DFT results

Crystal & Space group & Theory & Result \\
\hline
ZrNi4Cu & F-43m & r²SCAN & number of electrons in occupied 4d states per Zr atom 3.3; barycentre of the filled part of the Zr 4d band referenced to the Fermi energy -2.83 eV; number of electrons in occupied 3d states per Ni atom 8.9; barycentre of the filled part of the Ni 3d band referenced to the Fermi energy -2.05 eV; number of electrons in occupied 3d states per Cu atom 9.7; barycentre of the filled part of the Cu 3d band referenced to the Fermi energy -2.80 eV \\
C10H6O6 & C2/c & r2SCAN+rVV10 & number of electrons in occupied 2p states per C atom 2.4; DOS-weighted average of E − E$_{VBM}$ over occupied C 2p states -5.44 eV; number of electrons in occupied 1s states per H atom 0.6; DOS-weighted average of E − E$_{VBM}$ over occupied H 1s states -7.09 eV; number of electrons in occupied 2p states per O atom 4.4; DOS-weighted average of E − E$_{VBM}$ over occupied O 2p states -4.88 eV \\
InWHf$_2$ & #123 & r²SCAN & number of electrons in occupied 5p states per In atom 2.4; barycentre of the filled part of the In 5p band referenced to the Fermi energy -2.74 eV \\
La4Bi2PSe & P2/m & r2SCAN+rVV10 & number of electrons in occupied 5d states per La atom 2.0; number of electrons in occupied 4f states per La atom 0.2; barycentre of the filled part of the La 4f band referenced to the Fermi energy -1.89 eV; number of electrons in occupied 6s states per Bi atom 1.6; barycentre of the filled part of the Bi 6s band referenced to the Fermi energy -10.60 eV; number of electrons in occupied 6p states per Bi atom 3.6 \\
chromium antimonate & #109 & r2SCAN+U & number of electrons in occupied 3d states per Cr atom 4.0; DOS-weighted average of E − E$_{VBM}$ over occupied Cr 3d states -2.39 eV; number of electrons in occupied 5s states per Sb atom 0.7; DOS-weighted average of E − E$_{VBM}$ over occupied Sb 5s states -9.28 eV; number of electrons in occupied 5p states per Sb atom 1.1; DOS-weighted average of E − E$_{VBM}$ over occupied Sb 5p states -6.04 eV \\
Pt2ZrGa & Fm-3m & r²SCAN & number of electrons in occupied 5d states per Pt atom 9.0; barycentre of the filled part of the Pt 5d band referenced to the Fermi energy -3.82 eV; number of electrons in occupied 4d states per Zr atom 2.9; barycentre of the filled part of the Zr 4d band referenced to the Fermi energy -3.63 eV; number of electrons in occupied 4s states per Ga atom 1.2; barycentre of the filled part of the Ga 4s band referenced to the Fermi energy -7.36 eV \\
Ir$_2$RuSc$_3$Ge$_3$ & #38 & r²SCAN & number of electrons in occupied 4s states per Ge atom 1.4; barycentre of the filled part of the Ge 4s band referenced to the Fermi energy -9.48 eV; number of electrons in occupied 4p states per Ge atom 3.1; barycentre of the filled part of the Ge 4p band referenced to the Fermi energy -3.47 eV \\
NpP$_2$O$_6$F$_2$ & #12 & r2SCAN+rVV10 & number of electrons in occupied 6d states per Np atom 1.4; DOS-weighted average of E − E$_{VBM}$ over occupied Np 6d states -5.30 eV; number of electrons in occupied 5f states per Np atom 3.7; DOS-weighted average of E − E$_{VBM}$ over occupied Np 5f states -0.98 eV; number of electrons in occupied 3p states per P atom 1.0; DOS-weighted average of E − E$_{VBM}$ over occupied P 3p states -6.58 eV \\
Pa$_2$CeCaO$_8$ & #119 & r²SCAN & number of electrons in occupied 5d states per Ce atom 1.3; DOS-weighted average of E − E$_{VBM}$ over occupied Ce 5d states -2.83 eV; number of electrons in occupied 4f states per Ce atom 0.9; DOS-weighted average of E − E$_{VBM}$ over occupied Ce 4f states -1.21 eV; number of electrons in occupied 6d states per Pa atom 1.5; DOS-weighted average of E − E$_{VBM}$ over occupied Pa 6d states -3.19 eV \\
Tb$_3$WO$_9$B & #173 & r²SCAN & number of electrons in occupied 2p states per O atom 4.9; DOS-weighted average of E − E$_{VBM}$ over occupied O 2p states -2.08 eV \\
SnLi$_2$GeBr$_6$ & #146 & r2SCAN+rVV10 & number of electrons in occupied 5s states per Sn atom 1.9; DOS-weighted average of E − E$_{VBM}$ over occupied Sn 5s states -4.80 eV; number of electrons in occupied 5p states per Sn atom 1.5; number of electrons in occupied 4s states per Ge atom 1.9; DOS-weighted average of E − E$_{VBM}$ over occupied Ge 4s states -6.09 eV; number of electrons in occupied 4p states per Ge atom 1.7 \\
Nb4W2Ga3C3 & C2/c & r²SCAN & number of electrons in occupied 4p states per Ga atom 2.2; barycentre of the filled part of the Ga 4p band referenced to the Fermi energy -3.46 eV; number of electrons in occupied 2p states per C atom 3.2; barycentre of the filled part of the C 2p band referenced to the Fermi energy -5.41 eV \\
AlIr$_3$Ca$_2$ & #166 & r²SCAN & number of electrons in occupied 5d states per Ir atom 8.3; barycentre of the filled part of the Ir 5d band referenced to the Fermi energy -2.43 eV; number of electrons in occupied 3p states per Al atom 2.4; barycentre of the filled part of the Al 3p band referenced to the Fermi energy -3.39 eV \\
Y4In2O & I4/mmm & r²SCAN & number of electrons in occupied 4d states per Y atom 1.8; barycentre of the filled part of the Y 4d band referenced to the Fermi energy -2.18 eV; number of electrons in occupied 5s states per In atom 1.2; barycentre of the filled part of the In 5s band referenced to the Fermi energy -5.71 eV; number of electrons in occupied 5p states per In atom 2.7; barycentre of the filled part of the In 5p band referenced to the Fermi energy -1.53 eV \\
alpha-quartz-type iron(III) phosphate & #152 & r2SCAN+U & number of electrons in occupied 3d states per Fe atom 5.7; DOS-weighted average of E − E$_{VBM}$ over occupied Fe 3d states -5.32 eV; number of electrons in occupied 3p states per P atom 1.0; DOS-weighted average of E − E$_{VBM}$ over occupied P 3p states -5.07 eV; number of electrons in occupied 2p states per O atom 5.1; DOS-weighted average of E − E$_{VBM}$ over occupied O 2p states -2.83 eV \\
LiPbScO4 & Imma & r²SCAN & number of electrons in occupied 2p states per O atom 5.0; DOS-weighted average of E − E$_{VBM}$ over occupied O 2p states -1.53 eV \\
AuAgBr$_4$ & #15 & r2SCAN+rVV10 & number of electrons in occupied 4d states per Ag atom 9.9; DOS-weighted average of E − E$_{VBM}$ over occupied Ag 4d states -2.17 eV; number of electrons in occupied 5d states per Au atom 9.2; DOS-weighted average of E − E$_{VBM}$ over occupied Au 5d states -4.47 eV; number of electrons in occupied 4p states per Br atom 5.3; DOS-weighted average of E − E$_{VBM}$ over occupied Br 4p states -2.60 eV \\
Zn$_3$Cu$_4$ & #148 & r²SCAN & number of electrons in occupied 3d states per Cu atom 9.8; barycentre of the filled part of the Cu 3d band referenced to the Fermi energy -3.32 eV; number of electrons in occupied 3d states per Zn atom 10; barycentre of the filled part of the Zn 3d band referenced to the Fermi energy -7.73 eV \\
CeCs$_2$Te$_3$O$_{12}$ & #166 & r²SCAN & number of electrons in occupied 5s states per Te atom 0.7; DOS-weighted average of E − E$_{VBM}$ over occupied Te 5s states -9.59 eV; number of electrons in occupied 5p states per Te atom 1.2; DOS-weighted average of E − E$_{VBM}$ over occupied Te 5p states -5.50 eV; number of electrons in occupied 2p states per O atom 5.0; DOS-weighted average of E − E$_{VBM}$ over occupied O 2p states -2.13 eV \\
Al$_3$Ta$_2$ & #43 & r²SCAN & number of electrons in occupied 5d states per Ta atom 4.3; barycentre of the filled part of the Ta 5d band referenced to the Fermi energy -2.54 eV; number of electrons in occupied 3p states per Al atom 2.2; barycentre of the filled part of the Al 3p band referenced to the Fermi energy -4.13 eV \\
TiLa$_6$Ge$_2$S$_{14}$ & #143 & r²SCAN & number of electrons in occupied 5d states per La atom 1.7; number of electrons in occupied 4f states per La atom 0.2; DOS-weighted average of E − E$_{VBM}$ over occupied La 4f states -2.85 eV; number of electrons in occupied 3d states per Ti atom 2.7; DOS-weighted average of E − E$_{VBM}$ over occupied Ti 3d states -1.70 eV; number of electrons in occupied 4s states per Ge atom 1.1 \\
CdRbAsCl$_6$ & #149 & r2SCAN+rVV10 & number of electrons in occupied 4p states per Rb atom 6.0; DOS-weighted average of E − E$_{VBM}$ over occupied Rb 4p states -8.95 eV; number of electrons in occupied 4d states per Cd atom 10; DOS-weighted average of E − E$_{VBM}$ over occupied Cd 4d states -6.92 eV; number of electrons in occupied 4s states per As atom 2.0; DOS-weighted average of E − E$_{VBM}$ over occupied As 4s states -8.83 eV \\
Zr3PdPt2ZnGa2 & Amm2 & r²SCAN & number of electrons in occupied 4d states per Zr atom 3.0; barycentre of the filled part of the Zr 4d band referenced to the Fermi energy -2.66 eV; number of electrons in occupied 4d states per Pd atom 9.2; barycentre of the filled part of the Pd 4d band referenced to the Fermi energy -3.82 eV; number of electrons in occupied 5d states per Pt atom 8.8; barycentre of the filled part of the Pt 5d band referenced to the Fermi energy -4.20 eV \\
Zr$_4$O & #64 & r²SCAN & number of electrons in occupied 4d states per Zr atom 2.9; barycentre of the filled part of the Zr 4d band referenced to the Fermi energy -1.55 eV; number of electrons in occupied 2p states per O atom 4.8; barycentre of the filled part of the O 2p band referenced to the Fermi energy -7.08 eV \\
Sr2SnTe3 & Immm & r2SCAN+rVV10 & number of electrons in occupied 5s states per Sn atom 1.9; DOS-weighted average of E − E$_{VBM}$ over occupied Sn 5s states -5.57 eV; number of electrons in occupied 5p states per Sn atom 1.8; number of electrons in occupied 5s states per Te atom 1.8; DOS-weighted average of E − E$_{VBM}$ over occupied Te 5s states -10.33 eV; number of electrons in occupied 5p states per Te atom 5.1 \\
AlLiS$_3$O$_6$Cl$_4$ & #62 & r2SCAN+rVV10 & number of electrons in occupied 2p states per O atom 4.7; DOS-weighted average of E − E$_{VBM}$ over occupied O 2p states -3.42 eV \\
HfTe & I41md & r²SCAN & number of electrons in occupied 5d states per Hf atom 3.4; barycentre of the filled part of the Hf 5d band referenced to the Fermi energy -3.07 eV; number of electrons in occupied 5s states per Te atom 1.6; barycentre of the filled part of the Te 5s band referenced to the Fermi energy -13.30 eV; number of electrons in occupied 5p states per Te atom 4.2; barycentre of the filled part of the Te 5p band referenced to the Fermi energy -5.05 eV \\
C$_{16}$H$_8$F$_6$O$_2$ & #14 & r2SCAN+rVV10 & number of electrons in occupied 2p states per C atom 2.6; DOS-weighted average of E − E$_{VBM}$ over occupied C 2p states -5.54 eV; number of electrons in occupied 1s states per H atom 0.6; DOS-weighted average of E − E$_{VBM}$ over occupied H 1s states -6.74 eV; number of electrons in occupied 2p states per O atom 4.6; DOS-weighted average of E − E$_{VBM}$ over occupied O 2p states -5.82 eV \\
Rb$_4$OBrCl & #63 & r2SCAN+rVV10 & number of electrons in occupied 4p states per Rb atom 6.0; DOS-weighted average of E − E$_{VBM}$ over occupied Rb 4p states -11.95 eV; number of electrons in occupied 2p states per O atom 5.4; DOS-weighted average of E − E$_{VBM}$ over occupied O 2p states -0.66 eV; number of electrons in occupied 4p states per Br atom 5.7; DOS-weighted average of E − E$_{VBM}$ over occupied Br 4p states -4.26 eV \\
Ti$_4$BaTe$_8$ & #166 & r2SCAN+rVV10 & number of electrons in occupied 5p states per Te atom 4.6; barycentre of the filled part of the Te 5p band referenced to the Fermi energy -2.95 eV \\
PtLa$_2$CaBa & #123 & r²SCAN & number of electrons in occupied 5d states per Pt atom 8.9; barycentre of the filled part of the Pt 5d band referenced to the Fermi energy -3.87 eV \\
Al$_2$In$_2$Sr & #139 & r²SCAN & number of electrons in occupied 5s states per In atom 1.1; barycentre of the filled part of the In 5s band referenced to the Fermi energy -5.79 eV; number of electrons in occupied 5p states per In atom 2.2; barycentre of the filled part of the In 5p band referenced to the Fermi energy -3.28 eV; number of electrons in occupied 3p states per Al atom 2.4; barycentre of the filled part of the Al 3p band referenced to the Fermi energy -2.98 eV \\